DFT results

Formula, Symmetry, System, Theory, Remark, Result, experiment
In6Ga2Se5S3, P3m1, "Pb substituting for In (site 4 of 6), 16.7% Pb", LAK, -, calculated widest band gap in the vicinity of the Fermi level 0.480 eV; calculated E_LUMO − E_HOMO 0.000 eV, -
cubic Cs2CdHgF6, "Fm-3m, no. 225", "neutral vacant Cs site (Va_Cs), 30 atoms per supercell", DFT (LDA), -, calculated widest band gap in the vicinity of the Fermi level 1.658 eV; calculated E_LUMO − E_HOMO 0.000 eV, -
monoclinic hafnium titanate, "P21/m, no. 11", "neutral vacant Hf site (Va_Hf), 24 atoms per supercell", PBE+rVV10L, "doubtful: the run may have ended in a false, metastable or unconverged electronic or spin state", calculated widest band gap in the vicinity of the Fermi level 2.872 eV; calculated E_LUMO − E_HOMO 0.000 eV, "HfTiO4 (orthorhombic, Pbcn): optical gap = 3.42 eV (nanostructure, nanocrystalline sputtered film, allowed indirect transition, optical transmission)"
montroydite (mercuric oxide), "Pnma, no. 62", "O-site N (N_O), 1 out of 16", r²SCAN+D4, -, calculated widest band gap in the vicinity of the Fermi level 1.374 eV; calculated E_LUMO − E_HOMO 1.374 eV, undoped HgO (Pnma): band gap = 2.19 eV (photoconductivity)
triclinic GaAl2P3, "P1, no. 1", -, HSE06@PBE, -, calculated widest band gap in the vicinity of the Fermi level 2.503 eV; calculated E_LUMO − E_HOMO 2.503 eV, -
ZrSSe, -, sheet, DFT-HSE06, -, calculated widest band gap in the vicinity of the Fermi level 1.579 eV; calculated E_LUMO − E_HOMO 1.579 eV, -
tetragonal HfZrSi2O8, "I-4, no. 82", "neutral vacant Si site (Va_Si) (site 2 of 2), 24 atoms per supercell", DFT-HSE06, -, calculated widest band gap in the vicinity of the Fermi level 3.290 eV; calculated E_LUMO − E_HOMO 2.620 eV; M_tot per cell 4 μ_B; highest spin moment of any atom 0.693 μ_B, -
B3 magnesium oxide, -, -, HSEsol, -, calculated widest band gap in the vicinity of the Fermi level 4.990 eV; calculated E_LUMO − E_HOMO 4.990 eV, "MgO (rock salt, Fm-3m): band gap = 7.7 eV"